First-principles data

We ran SCAN on WMoN$_2$ (No. 194) (biaxially strained by +0.75% in the ordered crystal's own (0001) plane) and found that its density of states N(E) averaged over approximately E$_F$ ± 0.4 eV is 0.388 states/eV per atom.

When a palladium dopant on a nickel site (Pd$_{\mathrm{Ni}}$) (site 2 of 2) in IrPtNi$_2$Si$_4$ (No. 6) (ε$_{biaxial}$ = -1%, strain plane (100) in the ordered-cell basis, Pd doping level 25%) is calculated with PBE, the density of states N(E) averaged over approximately E$_F$ ± 0.4 eV is 0.275 states/eV per atom.